compound; space group; system; method; result
CdZnSSe; Pmc2_1; (010) surface, 21.1-Å-thick slab; r2SCAN; "average nearest-neighbor distance ⟨dNN⟩ 2.422 Å; slab thickness between the outermost nuclei 19.15 Å; smallest interatomic separation 2.341 Å"
CdO; Fm-3m; (110) surface, 8.3 Å film; PBEsol; "average nearest-neighbor distance ⟨dNN⟩ 2.287 Å; slab thickness between the outermost nuclei 6.494 Å; smallest interatomic separation 2.259 Å"
TiRuO4; I4_1md; (110) surface, 6.9-Å-thick slab; PBEsol; "average nearest-neighbor distance ⟨dNN⟩ 1.863 Å; slab thickness between the outermost nuclei 6.690 Å; smallest interatomic separation 1.811 Å"
PtSSe; C2/m; isolated sheet, 2-layer-thick film; rev-vdW-DF2; "average nearest-neighbor distance ⟨dNN⟩ 2.441 Å; vertical distance between the top and bottom atoms 7.787 Å; average interlayer spacing 5.139 Å"
B2 MgY; Pm-3m; (110) surface, 16.1 Å film; PBE; "average nearest-neighbor distance ⟨dNN⟩ 3.258 Å; slab thickness between the outermost nuclei 13.59 Å; smallest interatomic separation 3.215 Å"
orthorhombic ZnGeN2; Pna21; (100) surface, 5.5 Å film; PBEsol; "average nearest-neighbor distance ⟨dNN⟩ 1.803 Å; slab thickness between the outermost nuclei 3.867 Å; smallest interatomic separation 1.764 Å"
NiCu2; Immm; (100) surface, 5.0-Å-thick slab; PBEsol; "average nearest-neighbor distance ⟨dNN⟩ 2.408 Å; slab thickness between the outermost nuclei 3.610 Å; smallest interatomic separation 2.369 Å"
NaC; I4_1/acd; (110) surface, 9.5-Å-thick slab; PBEsol; "average nearest-neighbor distance ⟨dNN⟩ 1.889 Å; slab thickness between the outermost nuclei 8.032 Å; smallest interatomic separation 1.260 Å"
InGaO3; R3c; (11-20) surface, 5.3-Å-thick slab; PBEsol; "average nearest-neighbor distance ⟨dNN⟩ 1.954 Å; slab thickness between the outermost nuclei 4.339 Å; smallest interatomic separation 1.871 Å"
TiTaRu4Al2; R-3m; (11-20) surface, 6.4-Å-thick slab; PBEsol; "average nearest-neighbor distance ⟨dNN⟩ 2.557 Å; slab thickness between the outermost nuclei 4.526 Å; smallest interatomic separation 2.519 Å"
CSi2; Imm2; (100) surface, 9.7 Å film; PBE; "average nearest-neighbor distance ⟨dNN⟩ 1.950 Å; slab thickness between the outermost nuclei 9.315 Å; smallest interatomic separation 1.805 Å"
hexagonal Li3P; P63/mmc; (10-10) surface, 7.3 Å film; PBEsol; "average nearest-neighbor distance ⟨dNN⟩ 2.333 Å; slab thickness between the outermost nuclei 5.931 Å; smallest interatomic separation 2.254 Å"
Ti3CoPd2Ge3; Amm2; (010) surface, 17.2-Å-thick slab; PBE; "average nearest-neighbor distance ⟨dNN⟩ 2.508 Å; slab thickness between the outermost nuclei 15.64 Å; smallest interatomic separation 2.359 Å"
RuO2; -; (100) surface slab, ~9 Å thick, outermost O replaced by S; PBEsol; "average nearest-neighbor distance ⟨dNN⟩ 1.970 Å; vertical distance between the top and bottom atoms 10.01 Å; substituent–host nearest-neighbor distance in the film 2.254 Å"
LiSn2As2; R-3m; (11-20) surface, 8.0-Å-thick slab; PBEsol; "average nearest-neighbor distance ⟨dNN⟩ 2.664 Å; slab thickness between the outermost nuclei 6.087 Å; smallest interatomic separation 2.588 Å"
In3P2Sb; I-4m2; (100) surface, 4.3-Å-thick slab; PBEsol; "average nearest-neighbor distance ⟨dNN⟩ 2.536 Å; slab thickness between the outermost nuclei 4.756 Å; smallest interatomic separation 2.474 Å"